Simulation summary

Formula	Space group	Case	Method	Calculated bandgap [eV]
AuBa2Mg	P4/mmm, no. 123	(110)-oriented surface, 8.5 Å film	DFT-HSE06	0.00